Task: estimate the r²SCAN result for Co interstitial in a-LaAlO₃ (defect charge -1, E_F at mid-gap, mean over cells (lowest-energy site in each)) (remark: not checked against measurements; a learned potential made the glass).
Answer: E_sol (ref. bulk Co) 4.05 eV and dissolution energy with respect to a free Co atom -0.58 eV

Q: What does RPBE at r2SCAN's lattice give for the Be_{Ga}–Si_{Ga} center in beta-Ga₂O₃ in C2/m (charge 0, at a 4-fold site of Ga, C1 symmetry, local vibrational mode: the highest of 4, mainly a stretch of O-Si) (remark: its lab check passed, but had no case like this)?
A: The harmonic wavenumber is 892 cm⁻¹.

Q: What does r2SCAN-D4//ωB97X-D3(BJ) give for the product complex of the gas-phase ligand exchange Co(acac)2 + SiH2Cl2 → Co(acac)Cl + SiH2ClOC(CH3)(CHC(CH3)(O)) (quartet; acac: acetylacetonate) (remark: not checked against measurements)?
A: The enthalpy at 298 K with respect to the infinitely separated reactants is -45.0 kJ/mol.

Q: What does ωB97X-D3(BJ) give for the activated complex in the gas-phase protolytic reaction between Al(CH₃O)(CH₃)₂ and CH₃OH that yields Al(CH₃O)₂(CH₃) and CH₄ (S = 0 pathway)?
A: The breaking Al–C bond length is 2.13 Å, the order of the breaking aluminum-carbon bond from Mayer analysis is 0.67, the breaking H–O bond length is 1.19 Å, the order of the breaking hydrogen-oxygen bond from Mayer analysis is 0.46, the length of the developing aluminum–oxygen bond is 1.86 Å and the Mayer's bond order for the nascent aluminum-oxygen bond is 0.66.

Q: What does r²SCAN give for an In atom (bonded to 6 O; 2.76 Å from the defect) at interstitial H (charge -1; as a hydroxyl; nearest metals In at 2.6 Å, Zn at 2.6 Å, Zn at 2.6 Å, In at 2.7 Å and In at 2.8 Å) in amorphous In-Ga-Zn oxide (In:Ga:Zn = 2:1:2) (remark: such values missed their lab check, which had only other elements; a learned potential made the glass; it may ionize in a larger cell; metals trap two of the electrons, and in HSE06 such forms are almost never as stable as charge +1)?
A: The ¹¹⁵In quadrupolar coupling constant C_Q is 201 MHz and the electric field gradient asymmetry parameter is 0.16.

Q: What does LAK on r2SCAN geometries give for a Zn atom (bonded to 4 O at 1.96 to 2.10 Å) in a-In–Ga–Zn–O with cation ratio In:Ga:Zn = 1:1:4 (melt-quench model no. 5, without defects) (remark: such values missed their lab check; a learned potential made the glass)?
A: The ⁶⁷Zn NQCC (C_Q) is 23.6 MHz.

Q: What does LDA on r2SCAN+rVV10 geometries give for a free-standing 6-cation-layer (0001) slab of hexagonal P-3m1 La₂O₃ (hkl referred to a 3.9×3.9×6.1 Å cell, p(2×2) surface cell, clean surfaces, 1 Sc substituting La per 53 Å², dopants at the film centre) (remark: not checked against measurements)?
A: The solution energy (taking up bixbyite Sc2O3 and giving off hexagonal La2O3) is 1.098 eV per Sc and the absolute change in vacuum-level offset upon doping is 0.45 eV.

Task: estimate the r2SCAN ΔSCF result for a random atom in a-In–Ga–Zn–O with cation ratio In:Ga:Zn = 2:3:1 (free of defects) (remark: not checked against measurements; a learned potential made the glass).
Answer: avg. ΔBE(Zn 2p) (4 sites bonded to 5 O, vs. mean Zn BE of the defect-free film) 0.09 eV

Q: What does HSE06 give for O interstitial near the amorphous La₂O₃/amorphous SiO₂ interface (2.0 Å into the amorphous SiO2 from interface 1, bonded to 1 La + 1 O + 1 Si at charge 0, bonded to 2 Si at charge -2) (remark: one site in one model)?
A: The net spin moment, q = -2 is 0.00 μB, the nearest-neighbor distance of the O atom, to Si, charge state -2 is 1.622 Å and the IAO charge of the O atom, charge state -2 is -0.93 e.

Q: What does r²SCAN give for interstitial O in amorphous InGaZnO4 of low density (5.53 g/cm³) (mean over sites) (remark: a learned potential made the glass; not checked against measurements; it may sooner change its charge at some sites; a lower hop is often missed)?
A: The lowest single-hop barrier (charge -2, the spare oxide ion moves on) is 0.96 eV.

Q: What does rev-vdW-DF2 give for Al(N(CH3)2)2(acac) adsorbed on Al-terminated Ni2Al3(10-11) (acac: acetylacetonate) (remark: this method missed its lab check)?
A: The energy of adsorption (negative = exothermic) is -3.55 eV and the formation energy relative to Al(s), CH₄(g), H₂O(g), NH₃(g) and H₂(g) is 3.25 eV.

Task: estimate the HSE06 result for S on Si's site next to Zn on Si's site in diamond cubic Si in Fd-3m (charge +1, spin 1/2, about Cs symmetry, nucleus: S with 3 Si at 2.34 to 2.35 Å and 1 Zn at 2.59 Å, part of the defect, 4.03 Å from the atom with the most spin) (remark: probably depends on the cell's size; the isotropic part lacks core polarization).
Answer: sulfur-33 hyperfine interaction principal value closest to zero -0.70 MHz, ³³S principal hyperfine coupling constant of intermediate magnitude -2.25 MHz and largest-magnitude principal component of A(³³S) -2.51 MHz